Simulation summary

1. ordered Mg₀.₂₅Zn₀.₇₅Se (space group P3m1), cell parameters taken from MgZn₃S₄: PBEsol (remark: without LO-TO splitting) top zone-centre optical mode 395 cm^-1
2. Ta₂Pt (space group I4/mmm): PBEsol (remark: without LO-TO splitting) top zone-centre optical mode 179 cm^-1
3. CSi₇ (space group I4̄2m): PBEsol (remark: without LO-TO splitting) top zone-centre optical mode 696 cm^-1
4. HfV₆P₄ (space group P6̄m2): MACE-MPA-0 (machine-learned potential) (remark: without LO-TO splitting) top zone-centre optical mode 476 cm^-1
5. Pd4Ir4Si3Ge (space group I4mm): PET-OMat-S (machine-learned potential) (remark: without LO-TO splitting) top zone-centre optical mode 439 cm^-1
6. Ti₃WRu₃Co (space group P4mm): PBEsol (remark: without LO-TO splitting) top zone-centre optical mode 346 cm^-1
7. Al₃N₂As (space group I4̄m2), -0.75% equibiaxial strain in (001): PET-OMAD-S (machine-learned potential) (remark: without LO-TO splitting) top zone-centre optical mode 604 cm^-1
8. FePtNi₃ (space group Imm2): EAM (force field) (remark: without LO-TO splitting) top zone-centre optical mode 295 cm^-1
9. Ta5Pd2 (space group I4/mmm): EAM (force field) (remark: without LO-TO splitting) top zone-centre optical mode 158 cm^-1
10. Co₃Pd₅ (space group Pmm2): EAM (force field) (remark: without LO-TO splitting) top zone-centre optical mode 259 cm^-1
11. Ru₃Ni₇ (space group C2/m): MACE-MPA-0 (machine-learned potential) (remark: without LO-TO splitting) top zone-centre optical mode 220 cm^-1
12. VCoFe (space group P4/nmm): MACE-MPA-0 (machine-learned potential) (remark: without LO-TO splitting) top zone-centre optical mode 234 cm^-1
13. Au7Ni3 (space group C2/m): EAM (force field) (remark: without LO-TO splitting) top zone-centre optical mode 173 cm^-1
14. C₄H₈I₄Sn (space group P4̄2₁c), at p = 1.5 GPa: CHGNet 0.3.0+D3(BJ) (machine-learned potential) (remark: without LO-TO splitting) top zone-centre optical mode 3046 cm^-1
15. C₁₀H₁₄FeN₄O₁₂ (space group P1̄), at p = 2 GPa: rVV10 (remark: without LO-TO splitting) top zone-centre optical mode 3471 cm^-1
16. ordered Cd₀.₂₅Zn₀.₇₅O (space group Cm): PBEsol (remark: without LO-TO splitting) top zone-centre optical mode 530 cm^-1